TiSn2S6 in R-3, rhombohedral
functional: PBEsol+DMFT
largest lasting moment of a d shell in the paramagnet: 0.000 μB
largest instantaneous moment of a d shell: 1.384 μB

Zr6Co4AgAu in I4/mmm, tetragonal, uniaxial strain ε = +1% along [001]
functional: r²SCAN
volume: 17 Å³ per atom

GdVO4 in I41/amd, tetragonal, +1.5% (100) biaxial strain
functional: PBEsol
largest spin moment on one atom: 6.786 μB
energy relative to the unstrained cell: 5.322 meV/atom
mean in-plane stress, positive in tension: 4.383 GPa

Ca3NdPd4 in P4/mmm, tetragonal
functional: HSE06
density of states within about 0.2 eV of the Fermi level: 0.640 states/eV per atom
spin polarisation near the Fermi level: -49.10 %
largest spin moment on one atom: 0.826 μB